Simulation summary

Within HSE06, W substituting for Sc in Sc4IrZn3 (P4/mmm) (1 in 16) is found to have a D(E) averaged from about 0.4 eV below to about 0.4 eV above E_F of 0.418 states/eV per atom.
Within BLYP, a neutral Ga-on-Mg antisite in Mg3Ru2Ga3 (P-62m) (24-atom cell, from the pure elements) (remark: doubtful: it includes the strain energy of another functional's geometry) is found to have a ΔE_f of 0.10 eV.